R-3c Ti2O3(11-20) on R32 Ni3Se2(11-20) by r2SCAN+rVV10 → minimum atom–atom distance between film and substrate 1.84 Å, contact potential difference Φ(Ti$_{2}$O$_{3}$) − Φ(Ni$_{3}$Se$_{2}$) -0.645 eV
P21/m MoTe2(001) on P63mc AlN(0001)A by r2SCAN+rVV10 → minimum atom–atom distance between film and substrate 2.04 Å, dipole potential step across the interface 0.110 eV